First-principles data

Within r²SCAN+rVV10, the reaction Si-CH3 + H2 → Si-H + CH4 of one molecule with one Si-CH3 bond in organosilica glass (SiCOH) with Si:CH3 = 3:2 (model composition Si27C18O45H54) (at the TS, single site selected for low E_TS, initial d(Si–C) = 1.84 Å, attacked Si bonded to 3 O + 1 C, leaving C to 3 H + 1 Si at θ = 110°, 111°, 112° from this bond) (remark: the glass is a bond-switching model; other bonds change too) is found to have an imaginary wavenumber with the rest of the glass held still of 1270 cm-1, a distance from the attacked Si to the leaving C of 2.16 Å, a distance from the attacked Si to the molecule's attacking H of 1.66 Å, a distance from the molecule's attacking H to the transferred H of 1.13 Å and a distance from the leaving C to the transferred H of 1.36 Å.
Within r²SCAN+rVV10, the reaction Si-CH3 + NH3 → Si-NH2 + CH4 of one molecule with one Si-CH3 bond in hydrogenated amorphous silicon carbide (a-SiC:H, 42 at.% H, Si40C44H60 cell) (at one 1.86 Å bond picked for a low product, with the attacked Si bonded to 4 C, and the leaving C to 3 H and 1 Si at angles of 107°, 113° and 114° to the bond, at the transition state) (remark: the glass is a bond-switching model) is found to have an imaginary wavenumber with the rest of the glass held still of 366 cm-1, a distance from the attacked Si to the leaving C of 2.84 Å, a distance from the attacked Si to the molecule's N of 1.90 Å, a distance from the molecule's N to the transferred H of 1.06 Å and a distance from the leaving C to the transferred H of 1.68 Å.